rev-vdW-DF2 predicts that the saddle point for N migration into the Mo(111) surface (1.9 N atoms/nm², between its most stable site up to 2.15 Å deep and that 2.15 to 4.3 Å deep) has a largest displacement of a host atom of 0.32 Å and a strain energy of the host lattice of 1.30 eV. DFT-PBEsol gives anatase TiO2 with 1 Hf for Ti in 8 formula units ((101) film at +2% biaxial strain, space group P1, the ideal anatase cell's axes) (remark: the same calculation in PBEsol on the r2SCAN+rVV10 structure missed its lab check) an optical permittivity along a of 6.61, an optical permittivity along b of 6.23 and an optical permittivity along c of 5.89. PBEsol ΔSCF on r2SCAN+rVV10 geometries predicts that a surface W atom (bonded to H and 10 W, and to N and C of the adsorbate; 0.1 Å above the adsorbate-free surface's top heavy atom) beside reacted Mo(NMe2)4 (split into C8H22MoN4 (on W) and 2 × H (on W)) on bare W(110) (coverage 0.88 per nm²) (remark: its lab check passed, but had no case like this; other products may be lower) has a core-level W 4f7/2 binding energy (from the Fermi level, calibrated to one measured line) of 31.65 eV and a core-level W 4f7/2 binding-energy shift (relative to the substrate's own line) of 0.26 eV. B2GP-PLYP-D3(BJ)//ωB97X-D3(BJ) predicts that the gas-phase dissociative ionization e⁻ + C2F3Cl → CF2CCl + F⁺ + 2 e⁻ (parent molecule: chlorotrifluoroethylene) (remark: this method's mean absolute error is over its lab check's limit) has a thermochemical threshold energy at 0 K of 22.35 eV. LAK on r2SCAN geometries gives an O atom (bonded to 1 In, 1 Ga and 2 Zn; 3.92 Å from the defect) at an O vacancy holding one H (charge +1; as H on metal; the missing O was bonded to 1 In, 2 Ga and 1 Zn; nearest metals Zn at 2.0 Å, Ga at 2.2 Å, In at 2.3 Å, Zn at 3.3 Å and Ga at 3.4 Å) in amorphous InGaZnO4 (remark: such values missed their lab check; a learned potential made the glass; includes a lasting rearrangement of the glass) a quadrupole coupling C_Q of ¹⁷O of 1.91 MHz. PBEsol ΔSCF on r2SCAN+rVV10 geometries gives a C atom (in C4F5; bonded to F and C, and to N of the surface) of reacted hexafluorobutadiene (split into C4F5 (on N) and F (on Si)) on amorphous Si₃N₄ surface with 4.3 NH₂ and 4.3 NH groups per nm² (coverage 0.86 per nm²) (remark: not checked against measurements; one small patch, and a learned potential made the glass; the surface is metastable, as it has a lower form; other products may be lower) a core-level C 1s binding-energy shift (relative to C bonded to 2 F and C in gaseous C4F6) of -3.99 eV. RPBE//r2SCAN+rVV10 gives the reaction OH(surface) + 1/2 F2(g) → F(surface) + 1/2 O2(g) + 1/2 H2(g) on hydroxylated rutile SnO2(110), with 4.7 terminal OH and 4.7 bridging OH per nm², after replacing 4.7 OH per nm² by F (1.29 nm² cell) (remark: not checked against measurements; sensitive to the slab's thickness) a mean reaction energy (from zero up to this coverage) of -0.65 eV. DFT (r2SCAN) predicts that Bᵢ diffusion in ordered Hf₀.₅Zr₀.₅O₂ in Pc (an ordered alloy, path: the lowest for long-range travel along one line, charge +3) (remark: not checked against measurements) has a migration barrier of 0.81 eV.